Computed values

Task: estimate the GGA-PBEsol result for Cd₅S₄Te(112̄0) surface (space group R3m) (6.3 Å film).
Answer: electron affinity 4.06 eV

Q: What does HSE give for a slab model of the (101̄0) surface of AlAs (about 14 Å thick, with P for the outermost As)?
A: The electron affinity is 3.67 eV.